Nickel incorporated on the copper sublattice (Ni_Cu) in wurtz-stannite MgCu2SiSe4 (on 1 of 8 sublattice sites) was studied in hybrid DFT (HSE06), where its calculated largest energy gap near the Fermi level equals 1.932 eV, its calculated HOMO-LUMO energy gap ΔE_HL equals 1.932 eV, its net spin magnetization integrated over the cell equals 1 Bohr magnetons and its maximum spin magnetic moment on a single atom equals 0.962 Bohr magnetons.

ZnSiO3 (space group Ibam) was studied in MS-PBEl, where its calculated largest energy gap near the Fermi level equals 3.989 eV and its calculated HOMO-LUMO energy gap ΔE_HL equals 3.989 eV.

K substituting for Rb in Rb2NiCl5 (space group I4mm) (1 in 8) was studied in hybrid DFT (HSE06), where its calculated largest energy gap near the Fermi level equals 1.730 eV, its calculated HOMO-LUMO energy gap ΔE_HL equals 1.730 eV, its net spin magnetization integrated over the cell equals 4 Bohr magnetons and its maximum spin magnetic moment on a single atom equals 0.969 Bohr magnetons.

Within HSE12, silicon incorporated on the gallium sublattice (Si_Ga) in CuGa4AlTe8 (space group P-42m, #111) (on 1 of 8 sublattice sites) is found to have a calculated largest energy gap near the Fermi level of 0.837 eV and a calculated HOMO-LUMO energy gap ΔE_HL of 0.000 eV.